Calculated properties

Within r2SCAN+rVV10, TiNi2Pt2 (P2/m) (1 + 1 superlattice) is found to have a density of states within about 0.4 eV of the Fermi level of 1.006 states/eV per atom, a spin polarisation near the Fermi level of -36.13 % and a largest spin moment on one atom of 0.921 μB.
Within vdW-DF, CuNi (P-6m2) (3 + 3 superlattice) is found to have a density of states within about 0.4 eV of the Fermi level of 1.005 states/eV per atom, a spin polarisation near the Fermi level of -49.03 % and a largest spin moment on one atom of 0.597 μB.
Within rSCAN, CrW₃ (Immm) is found to have a density of states within about 0.4 eV of the Fermi level of 0.521 states/eV per atom.
Within MS-PBEl, TaW2 (Fd-3m) is found to have a density of states within about 0.4 eV of the Fermi level of 0.888 states/eV per atom.
ordered AlAs₀.₅P₀.₅ (P6̄m2) (3 + 3 superlattice) was studied in PBEsol, where its density of states within about 0.4 eV of the Fermi level equals 0.188 states/eV per atom, its shear modulus (Hill average) equals 44.49 GPa, its Young's modulus (Hill average) equals 116.3 GPa, its Poisson's ratio (Hill average) equals 0.306, its longitudinal speed of sound in a polycrystal equals 6.375 km/s and its transverse speed of sound in a polycrystal equals 3.367 km/s.
Within SCAN, B11 TiAg (remark: doubtful: the average over energy may be far from the value at the Fermi level itself, and can even change the other way) is found to have a density of states within about 0.4 eV of the Fermi level of 0.532 states/eV per atom.
Within r²SCAN, La4Pd4CuAg (Pmmm) (1 + 1 superlattice) is found to have a density of states within about 0.4 eV of the Fermi level of 0.687 states/eV per atom.
Ca₂LaGeN (P4/mmm) was studied in LDA, where its density of states within about 0.4 eV of the Fermi level equals 0.098 states/eV per atom.